Computed values

Crystal; Space group; System; Functional; Result; expt.
LuSH; P4/nmm; -; r2SCAN+rVV10; elastic Debye temperature 391.9 K; -
ZnCdMg2O4; C2/m; -; PBEsol; electron effective mass 0.21 electron masses; -
CdHg5Te6; C2; +1% biaxial strain in the (001) plane; PBE; "lattice constant a 22.21 Å; lattice constant b 4.883 Å; lattice constant c 7.932 Å; density 7.630 g/cm³; mean distance to the nearest neighbour 2.748 Å; shortest distance from Cd to its first shell of neighbours 2.840 Å"; -
Fe4N; R-3m; -; LDA; magnetic moment 1.1 μB per atom; Fe4N (γ', Pm-3m): saturation moment per atom = 1.8 μB (0 K)
ordered GaP0.25Sb0.75; Pmm2; -; PBEsol; volume 26 Å³ per atom; -
Ni3CoFe8; P-3m1; -; AM05; "density of states within about 0.4 eV of the Fermi level 1.333 states/eV per atom; spin polarisation near the Fermi level -12.50 %; largest spin moment on one atom 2.404 μB"; -
CoNiAl2; Pmm2; +0.5% uniaxial strain along [001]; PET-MAD-S 1.6 (machine-learned potential); "energy relative to the unstrained cell 0.155 meV/atom; uniaxial stress, positive in tension 0.797 GPa"; -
PbSi5Ge6; C2; -; PBEsol; lowest optical phonon at the zone centre (negative if imaginary) 55.95 cm⁻¹; -